Computed values

Li2Hg2Te3 [Imm2] | r2SCAN meta-GGA | mass per unit volume 6.26 g cm⁻³ | formation energy with respect to competing phases 37 meV per atom | cohesive energy of the solid 2.15 eV per atom
GeH₂NaO [R3̄m] | r2SCAN+rVV10 | mass per unit volume 2.76 g cm⁻³ | formation energy with respect to competing phases 80 meV per atom | cohesive energy of the solid 3.35 eV per atom
Mg2Ir5B2As [P4/mbm] | r2SCAN meta-GGA | mass per unit volume 14.05 g cm⁻³ | formation energy with respect to competing phases 22 meV per atom | cohesive energy of the solid 5.89 eV per atom | DOS at EF 0.27 per eV per atom
Bi₂O₁₃Te₅ [P1̄] | r2SCAN+rVV10 | mass per unit volume 6.68 g cm⁻³ | formation energy with respect to competing phases 5 meV per atom | cohesive energy of the solid 3.95 eV per atom
LiS₂Sb [Cmc2₁] | r2SCAN+rVV10 | mass per unit volume 3.62 g cm⁻³ | cohesive energy of the solid 3.39 eV per atom
N₂PoZr₂ [P6₃/mmc] | r2SCAN+rVV10 | mass per unit volume 8.07 g cm⁻³ | cohesive energy of the solid 6.37 eV per atom | DOS at EF 0.17 per eV per atom
Ge₂I₅K [I4/mcm] | r2SCAN+rVV10 | mass per unit volume 4.66 g cm⁻³ | formation energy with respect to competing phases 55 meV per atom | cohesive energy of the solid 2.64 eV per atom
CuPdSe₅Tl [P2₁/m] | r2SCAN meta-GGA | mass per unit volume 6.45 g cm⁻³ | formation energy with respect to competing phases -3 meV per atom | cohesive energy of the solid 3.12 eV per atom
CaC2-type yttrium dicarbide | r2SCAN meta-GGA | mass per unit volume 4.49 g cm⁻³ | formation energy with respect to competing phases 53 meV per atom | cohesive energy of the solid 6.81 eV per atom | DOS at EF 0.25 per eV per atom [experiment: density 4.528 g/cm³ (CaC2 type), cohesive energy 6.81 eV per atom (tetragonal, atomization energy from thermochemical data at 298 K)]
digenite (Cu₉S₅) | r2SCAN+rVV10 | mass per unit volume 5.99 g cm⁻³ | formation energy with respect to competing phases 71 meV per atom | cohesive energy of the solid 3.92 eV per atom | DOS at EF 0.33 per eV per atom [experiment: Cu9S5 (digenite): density 5.546 g/cm³ (298 K)]
rubidium tetrachlorocuprate (Rb₂CuCl₄) [Cmce] | optB86b-vdW | mass per unit volume 3.23 g cm⁻³ | formation energy with respect to competing phases 11 meV per atom
MgCl2 [Pnma] | r2SCAN+rVV10 | mass per unit volume 2.43 g cm⁻³ | formation energy with respect to competing phases 8 meV per atom | cohesive energy of the solid 3.70 eV per atom [experiment: MgCl2 (R-3m): density 2.3 g/cm³ (298 K), cohesive energy 3.54 eV per atom (heats of formation)]
TaNbTe2I2 [Imm2] | r2SCAN+rVV10 | mass per unit volume 7.47 g cm⁻³ | formation energy with respect to competing phases 28 meV per atom | cohesive energy of the solid 4.37 eV per atom
scheelite-type lithium yttrium molybdate [I4̄] | r2SCAN+U | mass per unit volume 4.73 g cm⁻³ | formation energy with respect to competing phases -2 meV per atom [experiment: LiYMo2O8 (scheelite, I41/a): density 4.67 g/cm³ (single crystal)]
HgK₂O₄Ti [Amm2] | r2SCAN meta-GGA | mass per unit volume 5.03 g cm⁻³ | formation energy with respect to competing phases 120 meV per atom | cohesive energy of the solid 4.25 eV per atom
NaSrAu2Sb2 [P-3m1] | r2SCAN+rVV10 | mass per unit volume 7.77 g cm⁻³ | formation energy with respect to competing phases 43 meV per atom | cohesive energy of the solid 3.37 eV per atom | DOS at EF 0.61 per eV per atom
I₂NY₂ [P3̄m1] | r2SCAN+rVV10 | mass per unit volume 5.81 g cm⁻³ | formation energy with respect to competing phases 83 meV per atom | cohesive energy of the solid 4.91 eV per atom | DOS at EF 0.35 per eV per atom
BaF₂I₂Sr [P4mm] | rev-vdW-DF2 | mass per unit volume 5.24 g cm⁻³
F₂OSn [C2/c] | r2SCAN+rVV10 | mass per unit volume 5.46 g cm⁻³ | formation energy with respect to competing phases 53 meV per atom | cohesive energy of the solid 4.37 eV per atom [experiment: F2OSn (cubic): density 4.77 g/cm³]
BaCu₆P₂ [P4/mmm] | r2SCAN+rVV10 | mass per unit volume 6.80 g cm⁻³ | formation energy with respect to competing phases 3 meV per atom | cohesive energy of the solid 4.17 eV per atom | DOS at EF 0.30 per eV per atom
BaGaHSi [P3̄m1] | r2SCAN+D3 | mass per unit volume 4.78 g cm⁻³ | formation energy with respect to competing phases 12 meV per atom
strontium metaniobate (SrNb₂O₆) [P3̄] | r2SCAN meta-GGA | mass per unit volume 4.72 g cm⁻³ | formation energy with respect to competing phases 26 meV per atom | cohesive energy of the solid 6.63 eV per atom [experiment: SrNb2O6 (monoclinic, P21/c): density 5.11 g/cm³ (298 K)]
GeMoRu [F4̄3m] | r2SCAN meta-GGA | mass per unit volume 8.94 g cm⁻³ | formation energy with respect to competing phases 50 meV per atom | cohesive energy of the solid 5.42 eV per atom
RbLiWO4 [I-4] | r2SCAN meta-GGA | mass per unit volume 4.33 g cm⁻³ | formation energy with respect to competing phases -12 meV per atom | cohesive energy of the solid 5.50 eV per atom